formula, symmetry, functional, remark, "energy of mixing ΔE_mix (reference states: Hf2S2TeSe and Mo2S2TeSe, both in space group Imm2) [meV per atom]"
Hf3MoS4Te2Se2, Cm, MS1, doubtful: it includes the strain energy of another functional's geometry, 107.6